* monoclinic ZrO2 (space group P21/c), Tc on Zr's site, charge 0, spin 3/2, about C1 symmetry, nucleus: Tc with 6 O at 1.94 to 2.16 Å, part of the defect and with the most spin: HSE06 (remark: not checked against measurements) e²qQ/h of ⁹⁹Tc -11.7 MHz, EFG asymmetry (V_xx − V_yy)/V_zz 0.31
* amorphous indium zinc oxide with an atomic In:Zn ratio of 2:1, 10 O atoms (those within 4 Å of the defect) at interstitial H (charge -1; as H on metal; nearest metals In at 2.0 Å, In at 2.1 Å, In at 2.8 Å, In at 3.0 Å and Zn at 3.0 Å): r2SCAN (remark: not checked against measurements; a learned potential made the glass; usually not the lowest form at this charge; includes a lasting rearrangement of the glass; without the cell's charged background, about 0.2 eV higher per unit of positive charge) mean initial-state chemical shift in O 1s binding energy with respect to the same sites in the defect-free host 0.02 eV
* pristine (110) facet of W, ordered monolayer of the thiol C6HF5S (R-SH → RS* + ½ H2, R = pentafluorophenyl), molecular coverage 3.54 nm⁻², 2 per periodic cell: r2SCAN+rVV10 on rev-vdW-DF2 geometries (remark: not checked against measurements; a packing with broken molecules is lower, so the layer may not last) reaction energy per molecule relative to the uncoated surface and gas-phase molecules (negative = favorable) -2.88 eV
* hydroxylated α-phase Al2O3(0001) at 15.3 bridging OH per nm², reaction O-H* + Al(OMe)3 → O-Al(OMe)2* + MeOH (first ligand exchange), A_cell = 1.37 nm²: RPBE//r2SCAN+rVV10 (remark: r2SCAN+rVV10 missed its lab check on barriers) E_act (adsorbed reactants → TS) 0.31 eV, energy of the transition state with respect to the infinitely separated reactants -0.77 eV, reverse barrier from the adsorbed products 0.17 eV
* porous OSG (SiCOH) network of composition Si27C18O45H54 with three Si atoms for every two methyl groups, reaction Si-CH3 + CH3OH → Si-OCH3 + CH4 of one molecule with one Si-CH3 bond, single Si–C bond (1.84 Å) selected for a low-lying transition state, with the Si under attack coordinated by 3 O + 1 C and the leaving C coordinated by 3 H + 1 Si, angles to the bond 110°, 111° and 111°, bare site before the molecule approaches: r2SCAN+rVV10 (remark: the glass is a bond-switching model) net atomic charge on the attacked Si (Bader) 3.16 e, leaving C Bader charge -0.75 e
* rock salt GaN with Be on 25% of the cation sites and Si on 25% of the cation sites, stress-free, one quasi-random Ga24Be12Si12N48 cell: r2SCAN+rVV10 ECN(N) 4.2, mean bond distance of N to its bonded neighbours 1.905 Å
* a-InGaZnO (In:Ga:Zn = 4:2:3), O atom (neighbours Ga at 1.87 Å (which has 4 O), In at 2.13 Å (4 O), In at 2.28 Å (6 O), In at 2.40 Å (6 O); H at 2.15 Å; 2.15 Å from the defect) at an O vacancy with one H 2.2 Å away (charge -1; as H on metal; the missing O was bonded to 2 In and 2 Ga; the metals nearest to the vacant site are In at 1.5 Å, Zn at 1.7 Å, In at 2.3 Å, Ga at 2.8 Å and Ga at 3.7 Å): HSE06 ΔSCF on r2SCAN geometries (remark: not checked against measurements; a learned potential made the glass; metals trap two of the electrons, and in HSE06 such forms are almost never as stable as charge +1; without the cell's charged background, about 0.2 eV higher per unit of positive charge) O 1s binding energy relative to the average for oxygen in the defect-free film -0.19 eV
* a-InGaZnO (In:Ga:Zn = 2:1:2), O atom (bonded to 1 In, 1 Ga and 1 Zn; 3.58 Å from the defect) at an O vacancy (charge 0; the missing O was bonded to 2 In and 1 Ga; nearest metals In at 1.5 Å, In at 2.0 Å, Ga at 2.1 Å, Ga at 3.2 Å and Zn at 3.4 Å): HSE06 on r2SCAN geometries (remark: such values missed their lab check; a learned potential made the glass) NQCC C_Q for ¹⁷O -3.84 MHz